Crystal  Symmetry  Functional  E_form [eV per atom]
Bi2Os2O7  Fd-3m  r2SCAN  -1.14
TiHf  Pmm2  PBEsol  0.01